Simulation summary

orthorhombic CoNiF4 [Cmmm], (010)-oriented surface, 13.3 Å thin film
functional: PBE
avg. NN distance rNN: 2.013 Å
slab thickness d between the centres of the outermost atoms: 12.69 Å
min. internuclear distance: 1.974 Å

trigonal AlBP2 [P3m1], (11-20)-oriented surface, 3.5 Å thin film
functional: PBEsol
avg. NN distance rNN: 1.976 Å
slab thickness d between the centres of the outermost atoms: 2.493 Å
min. internuclear distance: 1.855 Å

orthorhombic Ba2Ge [Pnma], (010)-oriented surface, 8.2 Å thin film
functional: PBE
avg. NN distance rNN: 3.241 Å
slab thickness d between the centres of the outermost atoms: 7.349 Å
min. internuclear distance: 3.165 Å

trigonal In2PAs [P3m1], (11-20)-oriented surface, 4.2 Å thin film
functional: PBEsol
avg. NN distance rNN: 2.512 Å
slab thickness d between the centres of the outermost atoms: 2.782 Å
min. internuclear distance: 2.483 Å

bcc Mo, (111)-oriented surface, 10.0 Å thin film
functional: PBE
avg. NN distance rNN: 2.586 Å
slab thickness d between the centres of the outermost atoms: 8.592 Å
min. internuclear distance: 2.462 Å

orthorhombic PbSiGe2 [Pmn21], (100)-oriented surface, 8.4 Å thin film
functional: PBE
avg. NN distance rNN: 2.512 Å
slab thickness d between the centres of the outermost atoms: 7.372 Å
min. internuclear distance: 2.396 Å

reidite-type HfSiO4, (001)-oriented surface, 10.5 Å thin film
functional: PBE
avg. NN distance rNN: 1.742 Å
slab thickness d between the centres of the outermost atoms: 9.607 Å
min. internuclear distance: 1.667 Å

monoclinic MgZnCl4 [P2/m], 2D sheet, 2L
functional: PBE+D3(BJ)
avg. NN distance rNN: 2.480 Å
separation of the outermost nuclei along the surface normal: 8.659 Å
mean layer spacing: 5.882 Å

α-quartz SiO2 [P3121], (0001)-oriented surface, 12.7 Å thin film
functional: PBEsol
avg. NN distance rNN: 1.601 Å
slab thickness d between the centres of the outermost atoms: 11.82 Å
min. internuclear distance: 1.520 Å

rhombohedral BaCO3 [R3m], (11-20)-oriented surface, 10.8 Å thin film
functional: PBE
avg. NN distance rNN: 1.589 Å
slab thickness d between the centres of the outermost atoms: 9.377 Å
min. internuclear distance: 1.291 Å

monoclinic NiZnS4 [P21/c], (010)-oriented surface, 11.4 Å thin film
functional: r2SCAN
avg. NN distance rNN: 2.166 Å
slab thickness d between the centres of the outermost atoms: 9.983 Å
min. internuclear distance: 2.043 Å

hexagonal Cu2TeSe [P-6m2], (11-20)-oriented surface, 8.1 Å thin film
functional: PBE
avg. NN distance rNN: 2.496 Å
slab thickness d between the centres of the outermost atoms: 7.591 Å
min. internuclear distance: 2.440 Å

trigonal Cd2PI [P3m1], (11-20)-oriented surface, 4.3 Å thin film
functional: r2SCAN
avg. NN distance rNN: 2.554 Å
slab thickness d between the centres of the outermost atoms: 3.013 Å
min. internuclear distance: 2.448 Å

HfTiVN3 [P3m1], (11-20) surface, 7.7 Å film
functional: PBE
remark: doubtful
avg. NN distance rNN: 2.015 Å
slab thickness d between the centres of the outermost atoms: 6.270 Å
min. internuclear distance: 1.905 Å

orthorhombic InSb [Imm2], (100)-oriented surface, 16.8 Å thin film
functional: PBEsol
avg. NN distance rNN: 3.034 Å
slab thickness d between the centres of the outermost atoms: 14.11 Å
min. internuclear distance: 3.020 Å

monoclinic NbSnS3Se [Cm], 2D sheet, 2L
functional: r2SCAN+D3(BJ)
avg. NN distance rNN: 2.476 Å
separation of the outermost nuclei along the surface normal: 8.997 Å
mean layer spacing: 5.909 Å

rhombohedral CuFe [R-3m], (11-20)-oriented surface, 7.4 Å thin film
functional: PBEsol
avg. NN distance rNN: 2.406 Å
slab thickness d between the centres of the outermost atoms: 6.084 Å
min. internuclear distance: 2.356 Å

Ag2CuSn [Pmn21], (100) surface, 4.6 Å film
functional: PBEsol
avg. NN distance rNN: 2.747 Å
slab thickness d between the centres of the outermost atoms: 2.515 Å
min. internuclear distance: 2.731 Å

cubic Ba2AgSb [Fm-3m], (110)-oriented surface, 11.6 Å thin film
functional: PBEsol
avg. NN distance rNN: 3.436 Å
slab thickness d between the centres of the outermost atoms: 8.656 Å
min. internuclear distance: 3.408 Å

orthorhombic Mn2CoNiP2 [Pmn21], (100)-oriented surface, 3.4 Å thin film
functional: PBEsol
avg. NN distance rNN: 2.258 Å
slab thickness d between the centres of the outermost atoms: 2.087 Å
min. internuclear distance: 2.211 Å

wurtzite InP [P63mc], (11-20) surface, 8.4 Å film
functional: PBE
avg. NN distance rNN: 2.538 Å
slab thickness d between the centres of the outermost atoms: 6.730 Å
min. internuclear distance: 2.515 Å

monoclinic TiPdSi2 [P21/m], (010)-oriented surface, 7.1 Å thin film
functional: PBE
avg. NN distance rNN: 2.435 Å
slab thickness d between the centres of the outermost atoms: 5.626 Å
min. internuclear distance: 2.334 Å

Ta2Nb2C3 [R3m], (11-20) surface, 6.2 Å film
functional: PBEsol
avg. NN distance rNN: 2.076 Å
slab thickness d between the centres of the outermost atoms: 4.633 Å
min. internuclear distance: 2.022 Å

InBP2, thin film exposing the (11-20) face, ~7 Å thick, indexed on the ordered crystal's axes, outermost P replaced by As
functional: PBE
avg. NN distance rNN: 2.125 Å
separation of the outermost nuclei along the surface normal: 6.735 Å
shortest interatomic distance between a substituted site and the remainder of the film: 2.049 Å

hexagonal CaMgSi [P-6m2], (11-20)-oriented surface, 9.1 Å thin film
functional: PBEsol
avg. NN distance rNN: 2.785 Å
slab thickness d between the centres of the outermost atoms: 7.774 Å
min. internuclear distance: 2.613 Å

monoclinic W3S4Se2 [Cm], 2D sheet, 3L
functional: PBE+D3(BJ)
avg. NN distance rNN: 2.435 Å
separation of the outermost nuclei along the surface normal: 15.66 Å
mean layer spacing: 6.171 Å

hexagonal SiC [P63/mmc], (10-10)-oriented surface, 7.4 Å thin film
functional: PBEsol
avg. NN distance rNN: 1.980 Å
slab thickness d between the centres of the outermost atoms: 6.356 Å
min. internuclear distance: 1.954 Å

MoGeSi [I4mm], (110) surface, 4.6 Å film
functional: PBE
avg. NN distance rNN: 2.532 Å
slab thickness d between the centres of the outermost atoms: 2.607 Å
min. internuclear distance: 2.480 Å

hexagonal KMgSb [P63mc], (10-10)-oriented surface, 8.3 Å thin film
functional: PBEsol
avg. NN distance rNN: 2.947 Å
slab thickness d between the centres of the outermost atoms: 8.140 Å
min. internuclear distance: 2.749 Å

hexagonal CoTe [P63/mmc], (11-20)-oriented surface, 5.9 Å thin film
functional: PBE
avg. NN distance rNN: 2.500 Å
slab thickness d between the centres of the outermost atoms: 4.069 Å
min. internuclear distance: 2.460 Å

GeSi2C2Sn [Imm2], (100) surface, 4.7 Å film
functional: PBEsol
avg. NN distance rNN: 2.002 Å
slab thickness d between the centres of the outermost atoms: 3.479 Å
min. internuclear distance: 1.796 Å

Ca2N [R-3m], (11-20) surface, 5.3 Å film
functional: PBEsol
avg. NN distance rNN: 2.229 Å
slab thickness d between the centres of the outermost atoms: 3.470 Å
min. internuclear distance: 2.176 Å